At the PBEsol level, KLiPdCl6 [P312] (-2.4% biaxial strain in the (11-20) plane) shows a static dielectric constant κ of 6.4.